{"compound": "dissociation of adsorbed TiI3 into adsorbed TiI2 and I on the Si/Ti-terminated Ti5Si3(0001) surface", "method": "RPBE//rev-vdW-DF2", "remark": "this method puts whole depositions too far uphill; its magnetic state may differ from rev-vdW-DF2's; the program warned about an electronic state", "ΔE_rxn (species adsorbed separately) [eV]": -0.50}
{"compound": "amorphous SiO2 with 4.1 OH/nm²", "system": "reaction Ru(dmbd)(CO)3 → Ru(dmbd)(CO)2* + CO (Ru(dmbd)(CO)3 = tricarbonyl(2,3-dimethylbutadiene)ruthenium) at a full inhibitor layer of butylphosphonic acid (bound by BuPO3H2 + OH* → PC4H10O3* + H2O; 3.4 per nm²), less one molecule per cell,, A = 1.45 nm² per cell", "method": "r2SCAN+rVV10", "remark": "not checked against measurements; a spectator ligand has slipped on or left its metal; one patch of a glass that a learned potential made; the slab has a lower form", "E(separated products) − E(separated reactants) [eV]": 1.88}
{"compound": "non-crystalline Si3N4 with 4.3 surface NH2 and 4.3 surface NH per square nanometer", "system": "reaction N-H* + HfCp(NMe2)3 → N-Hf(C5H5)(NMe2)2* + HNMe2 (HfCp(NMe2)3 = (cyclopentadienyl)tris(dimethylamido)hafnium) at a full inhibitor layer of butylamine (bound by BuNH2 → C4H11N*; 1.7 per nm²), A = 1.16 nm² per cell", "method": "ωB97M-V//r2SCAN+rVV10", "remark": "not checked against measurements; its edge-sharing tetrahedra may be unusually reactive; one patch of a glass that a learned potential made; the separated products may be too high; the slab has a lower form", "E(separated products) − E(separated reactants) [eV]": -0.79}
{"compound": "Ge(100)-(2×1):Cl with one Cl on each dimer atom", "system": "etch step (*Ge)GeCl3 + *Ge-Cl → *Ge-*Ge + GeCl4(g), where the two that stay were already bonded before the step (GeCl4 leaving, with a neighbour's Cl; once the site has reacted with 2 HCl), surface area of 1.28 nm² per cell", "method": "rev-vdW-DF2//r2SCAN+rVV10", "remark": "r2SCAN+rVV10 missed its lab check on desorption; includes the strain of a crowded layer", "ΔE_rxn (to separated products) [eV]": 0.74, "energy change on desorption of the gaseous product [eV]": 0.17}
{"compound": "amorphous Al2O3 with 7.2 OH per nm²", "system": "reaction O-[C4H12NSi]* + WCl5 → O-WCl4* + [C4H12NSi]Cl at a full inhibitor layer of bis(dimethylamino)dimethylsilane (bound by SiMe2(NMe2)2 + H* → SiC4H12N* + C2H7N; 1.8 per nm²), 1.11 nm² cell", "method": "rev-vdW-DF2//r2SCAN+rVV10", "remark": "not checked against measurements; one patch of a glass that a learned potential made; the slab has a lower form", "adsorbed-product state energy with respect to the isolated reactants [eV]": -1.04, "E(separated products) − E(separated reactants) [eV]": -0.64}
{"compound": "the reaction SiH3N(C(CH3)(NCH3))(CH3)* → Me-amd* + SiH3* on Cu(111)", "system": "Me-amd: N,N'-dimethylacetamidinate", "method": "rev-vdW-DF2", "remark": "not checked against measurements", "ΔE_rxn (species adsorbed separately) [eV]": -0.13}
{"compound": "the reaction cyclo[C(CH2CH3)(Si)CHCHCHCH]* → (EtCp)* + Si* on Ni/Si-terminated NiSi(010) (axes b < a < c)", "method": "r2SCAN+rVV10//rev-vdW-DF2", "remark": "not checked against measurements", "ΔE_rxn (species adsorbed separately) [eV]": -0.53}
{"compound": "reaction AlH(CH3)2* → Al(CH3)2* + H* on Al-terminated θ-CuAl2(001) precovered with 6.8 CH3 per nm²", "system": "in-plane cell area 1.46 nm²", "method": "RPBE//rev-vdW-DF2", "remark": "this method puts whole depositions too far uphill; the surface itself rearranges; the layer rearranges into a higher form than its reference, and a lower one may exist", "ΔE_rxn (species adsorbed separately) [eV]": 0.25}
{"compound": "H-covered Si(001)-(2×1) with rebonded SB step edges, apart from the reacting sites", "system": "reaction CH3* + H* → CH4(g) (recombinative desorption) at the two atoms of the upper terrace's last dimer (Ge-CH3 and Ge-H), A = 4.73 nm² per surface cell", "method": "HSE06-D3(BJ)//r2SCAN+rVV10", "remark": "not checked against measurements", "reaction energy with products at infinite separation [eV]": 1.11, "ΔE_rxn (adsorbed products, before desorption) [eV]": 0.91, "ΔE_des of the gaseous product [eV]": 0.20}
{"compound": "the reaction CH2CN* + O* → CHCN* + OH* on Mo(110)", "method": "optB88-vdW//rev-vdW-DF2", "remark": "not checked against measurements", "ΔE_rxn (species adsorbed separately) [eV]": 0.93}
{"compound": "H atom transfer from adsorbed CH3CCH to the Al-terminated RuAl(100) surface, leaving CH3CC*", "method": "rev-vdW-DF2", "remark": "not checked against measurements; the program warned about an electronic state", "ΔE_rxn (species adsorbed separately) [eV]": 0.41}
{"compound": "reaction Ti(CH3)* → Ti* + CH3* on Si-terminated C54-TiSi2(111)", "method": "optB88-vdW//rev-vdW-DF2", "remark": "this method puts whole depositions too far uphill", "ΔE_rxn (species adsorbed separately) [eV]": 0.19}
{"compound": "clean (110) surface of NiAl", "system": "reaction [C6H6N]* + MoCl5 → Cl* + [C6H6N]MoCl4 at a full inhibitor layer of aniline (bound by aniline → C6H6N* + ½ H2; 4.3 per nm²), A = 0.92 nm² per cell", "method": "rev-vdW-DF2//r2SCAN+rVV10", "remark": "not checked against measurements; other bonds change too", "adsorbed-product state energy with respect to the isolated reactants [eV]": -1.34, "E(separated products) − E(separated reactants) [eV]": -0.38}
{"compound": "reaction cyclo[CCCHCHCH]* → CCHCHCHC* on Al/Co-terminated CoAl(110)", "method": "RPBE//rev-vdW-DF2", "remark": "not checked against measurements", "ΔE_rxn (species adsorbed separately) [eV]": -1.21}
{"compound": "the reaction Al(acac)* → Al* + acac* on Ru(10-15)", "system": "acac: acetylacetonate", "method": "optB88-vdW//rev-vdW-DF2", "remark": "this method puts whole depositions too far uphill", "ΔE_rxn (species adsorbed separately) [eV]": 0.42}
{"compound": "clean (001) surface of silicon with 2×1 periodicity", "system": "reaction C2H2(g) → C2H2* (addition to dangling bonds; one C atom bonds to each site) at neighbouring atoms of two dimers in one row (bare Si and bare Si), A = 2.36 nm² per surface cell", "method": "rev-vdW-DF2//r2SCAN+rVV10", "remark": "not checked against measurements; a state with two lone dangling bonds may have a lower, spin-polarized form; other bonds change too", "E_rxn (product vs. separated reactants) [eV]": -2.52}
{"compound": "surface reaction SiClN(CH3)2_ads → N(CH3)2_ads + SiCl_ads on tetragonal WSi2(112), Si termination", "method": "r2SCAN+rVV10//rev-vdW-DF2", "remark": "not checked against measurements", "ΔE_rxn (species adsorbed separately) [eV]": 0.01}
{"compound": "α-AlF3(01-12), five-coordinated site", "system": "ligand transfer F* + SiCl4 → Cl* + SiFCl3, which hands Cl to a top Al atom (originally bonded to 5 F), surface area of 1.92 nm² per cell", "method": "rev-vdW-DF2//r2SCAN+rVV10", "remark": "not checked against measurements; the ligand ends on another atom", "energy of reaction between the separated reactants and the separated products [eV]": -0.13, "energy change on desorption of the gaseous product [eV]": 0.18}
{"compound": "silicon-rich amorphous SiN:H containing 13 at.% hydrogen (modeled as Si52N56H16)", "system": "reaction Si-H + HF → Si-F + H2 of one molecule with one Si-H bond, r(Si–H) = 1.49 Å, one bond selected for low E_product, attacked Si CN = 1 (H) + 3 (N), leaving H CN = 1 (Si)", "method": "PBE0-D3(BJ) on r2SCAN+rVV10 geometries", "remark": "the same calculation in r2SCAN+rVV10 missed its lab check on reaction energies; the glass is a bond-switching model", "overall reaction energy from the separated molecule and glass to the reacted glass and gaseous by-product (negative if exothermic) [eV]": -1.38}
{"compound": "dissociation of adsorbed AlH(CH3)2 into adsorbed Al(CH3)2 and H on the Al/Rh-terminated RhAl(110) surface", "method": "optB88-vdW//rev-vdW-DF2", "remark": "this method puts whole depositions too far uphill; a bond is so stretched that an adsorbate may be little more than its pieces", "ΔE_rxn (species adsorbed separately) [eV]": 0.12}
{"compound": "the reaction CHCHCHC* → CCHCHC* + H* on N/Ti-terminated TiN(100)", "method": "rev-vdW-DF2", "remark": "not checked against measurements", "ΔE_rxn (species adsorbed separately) [eV]": 1.04}
{"compound": "the reaction COOH* → COH* + O* on W(110)", "method": "r2SCAN+rVV10//rev-vdW-DF2", "remark": "not checked against measurements", "ΔE_rxn (species adsorbed separately) [eV]": -1.83}
{"compound": "reaction HfI* + H* → Hf* + HI* on Si-terminated HfSi(210) (axes b < c < a)", "method": "optB88-vdW//rev-vdW-DF2", "remark": "this method puts whole depositions too far uphill", "ΔE_rxn (species adsorbed separately) [eV]": 2.29}
{"compound": "reaction Al(CH2CHCH2)(N(CH3)2)2* → Al(CH2CHCH2)(N(CH3)2)* + N(CH3)2* on Al/Ir-terminated IrAl(110)", "method": "rev-vdW-DF2", "remark": "this method puts whole depositions too far uphill", "ΔE_rxn (species adsorbed separately) [eV]": 0.23}
{"compound": "scission of SiF2I2* into SiF2I* and I* on the (011) face of IrSi terminated by Si (axes b < a < c)", "method": "optB88-vdW//rev-vdW-DF2", "remark": "not checked against measurements", "ΔE_rxn (species adsorbed separately) [eV]": -1.77}
{"compound": "amorphous Ta2O5 with 4.7 OH/nm²", "system": "reaction O-[C4H12NSi]* + HfCl4 → O-HfCl3* + [C4H12NSi]Cl at a full inhibitor layer of bis(dimethylamino)dimethylsilane (bound by SiMe2(NMe2)2 + H* → SiC4H12N* + C2H7N; 3.1 per nm²), less one molecule per cell,, A = 1.27 nm² per cell", "method": "ωB97M-V//r2SCAN+rVV10", "remark": "not checked against measurements; one patch of a glass that a learned potential made; other bonds change too; the slab has a lower form", "E(separated products) − E(separated reactants) [eV]": -0.92}
{"compound": "amorphous MoO3 with 4.1 OH per nm² (a model of molybdenum's native oxide)", "system": "reaction O-[C6H11]* + MoO2Cl2 → O-MoO2Cl* + [C6H11]Cl at a full inhibitor layer of 3-hexyne (bound by hexyne + H* → C6H11*; 2.7 per nm²), less one molecule per cell,, 1.46 nm² cell", "method": "optB88-vdW//r2SCAN+rVV10", "remark": "not checked against measurements; one patch of a glass that a learned potential made", "adsorbed-product state energy with respect to the isolated reactants [eV]": -0.36, "E(separated products) − E(separated reactants) [eV]": 0.32}
{"compound": "bare wz-ZnO(10-10)", "system": "ligand transfer O* + PCl3 → O-PCl2* + Cl*, which hands Cl to a top Zn atom (originally bonded to 3 O), surface area of 1.34 nm² per cell", "method": "HSE06-D3(BJ)//r2SCAN+rVV10", "remark": "not checked against measurements", "product energy with respect to the separated reactants [eV]": -3.07}
{"compound": "PF3* → PF2* + F* on the Si-terminated tetragonal MoSi2(112) surface", "method": "optB88-vdW//rev-vdW-DF2", "remark": "not checked against measurements", "ΔE_rxn (species adsorbed separately) [eV]": -1.32}
{"compound": "hydrogenated amorphous silicon nitride (SiN:H) with 20% H (modelled as Si44N62H26)", "system": "reaction Si-H + H2O → Si-OH + H2 of one molecule with one Si-H bond, at one 1.48 Å bond picked for a low product, with the attacked Si bonded to 1 H and 3 N, and the leaving H to 1 Si", "method": "r2SCAN on r2SCAN+rVV10 geometries", "remark": "the same calculation in r2SCAN+rVV10 missed its lab check on reaction energies; the glass is a bond-switching model", "overall reaction energy from the separated molecule and glass to the reacted glass and gaseous by-product (negative if exothermic) [eV]": -1.35}
{"compound": "amorphous Si36N22C28H54 (SiCN:H, [H] = 39 at.%)", "system": "reaction Si-H + NH3 → Si-NH2 + H2 of one molecule with one Si-H bond, one site selected as typical, initial bond length 1.49 Å, attacked Si linked to 2 H and 2 C, leaving-group H to 1 Si", "method": "r2SCAN on r2SCAN+rVV10 geometries", "remark": "the same calculation in r2SCAN+rVV10 missed its lab check on reaction energies; the glass is a bond-switching model; includes a lasting rearrangement of the glass", "overall reaction energy from the separated molecule and glass to the reacted glass and gaseous by-product (negative if exothermic) [eV]": -0.27}
{"compound": "amorphous HfO2 with 6.7 OH/nm²", "system": "reaction Si(nBu)(OH)3 → C4H11O3Si* + H* (by O-H scission; Si(nBu)(OH)3 = butyltrihydroxysilane), A = 1.19 nm² per cell", "method": "HSE06-D3(BJ)//r2SCAN+rVV10", "remark": "not checked against measurements; one patch of a glass that a learned potential made; other bonds change too; the product is barely a minimum", "adsorbed-product state energy with respect to the isolated reactants [eV]": -1.71}